At the HSE06 level, Cl3K2Tl in Immm ((100) biaxial strain, ε = +0.5%) shows a lowest zone-center optical phonon frequency (negative if imaginary) of 41.44 cm-1. At the LDA level, Ba2CoGa in R3m (ε_[11-20] = +1%, uniaxial) shows a DOS within ~0.2 eV of E_F of 1.098 states/eV per atom, a strain energy of 0.007 meV per atom and a uniaxial normal stress (compression negative) of 0.041 GPa. According to PBEsol, Co3Cu2Ge in Cmmm has a longitudinal sound speed in the polycrystalline material of 5.560 km/s, a shear sound speed (polycrystalline) of 2.741 km/s and a θ_D from the mean sound velocity of 411.1 K. At the MN15-L level, Nb2S8SnTi in P-1 shows a DOS within ~0.4 eV of E_F of 0.422 states/eV per atom. According to WC, As2Li3Y in P-3m1 has a mean atomic volume of 17.2 Å³/atom. According to r²SCAN, Al2AuCuSe4 in I-4 ([100]–[001] shear strain: +3.38%) (remark: without LO-TO splitting) has a highest phonon wavenumber at q = 0 (without LO–TO splitting) of 367 cm-1. At the PBE0 level, Ti3SnO8 in C222 shows a calculated E_gap of 4.81 eV. At the r²SCAN level, scandium niobate in Cmc2_1 shows a lowest zone-center optical phonon frequency (negative if imaginary) of 56.70 cm-1. According to r²SCAN, Cd3PbSe2Te2 in Cm (with the lattice vectors of PbGe3Se2Te2) (remark: without LO-TO splitting) has a highest phonon wavenumber at q = 0 (without LO–TO splitting) of 159 cm-1. According to r²SCAN, BaMgSr in F-43m (with the lattice vectors of BaSrIn) has a DOS within ~0.2 eV of E_F of 1.545 states/eV per atom, an average band velocity magnitude at E_F of 2.716 10⁵ m/s, a direction-averaged Drude plasma frequency of 2.610 eV and a directionally averaged resistivity–mean free path product of 21.19 10⁻¹⁶ Ω m². According to r²SCAN, Rb6Au4BrCl in I4/mmm has a m_e* of 0.35 m_0. According to HSE06, Ba2RuSe6Sr in R-3 has a DOS within ~0.2 eV of E_F of 0.410 states/eV per atom, a degree of spin polarisation around E_F of -80.16 % and a maximum local spin moment of 1.817 Bohr magnetons.